First-principles data

crystal & case & theory & remark & E_removal (easiest site found, any ligands from the surface) [eV] \\
\hline
initially bare AlN(10-10), after adsorbing 9.7 HF per nm² & removal of one surface atom as NH3(g), 0.93 nm² cell & RPBE//r2SCAN+rVV10 & not checked against measurements; a rebuilt layer, which a real surface needn't reach; an upper bound & 0.95 \\
(0001) face of beta-Si₃N₄ bearing, per square nanometer, 6.0 F and 6.0 NH, then modified by adsorption of 1.3 HF per square nanometer & removal of one surface atom as NH3(g), 1.50 nm² supercell & HSE06//r2SCAN+rVV10 & not checked against measurements; a rebuilt layer, which a real surface needn't reach; an upper bound & 1.01 \\